Simulation summary

When NaBiTiO4 (space group P2_1/c) is calculated with r²SCAN, the minimum directional electron effective mass is 0.84 m₀, the energy of the next band above the CBM at the same k-point, relative to the CBM is 0.00 eV, the smallest splitting between the lowest and next conduction bands near the conduction band minimum is 0.00 eV, the absolute CBM offset between spin channels is 0.00 eV, the lowest hole effective mass in any crystal direction is 0.84 m₀ and the separation ΔE between the top valence band and the next lower band at the hole band edge is 0.00 eV. We ran r²SCAN on Ag16Cd7PdSi8Se24S8 (space group Cm) and found that its minimum directional electron effective mass is 0.57 m₀, its electron effective mass in the heaviest direction is 1.17 m₀, its energy of the next band above the CBM at the same k-point, relative to the CBM is 1.92 eV, its smallest splitting between the lowest and next conduction bands near the conduction band minimum is 1.61 eV, its absolute CBM offset between spin channels is 0.00 eV and its lowest hole effective mass in any crystal direction is 0.61 m₀. We ran r²SCAN on scheelite-type yttrium arsenate and found that its minimum directional electron effective mass is 0.51 m₀, its electron effective mass in the heaviest direction is 0.58 m₀, its energy of the next band above the CBM at the same k-point, relative to the CBM is 1.44 eV, its smallest splitting between the lowest and next conduction bands near the conduction band minimum is 1.31 eV, its absolute CBM offset between spin channels is 0.00 eV and its lowest hole effective mass in any crystal direction is 2.93 m₀.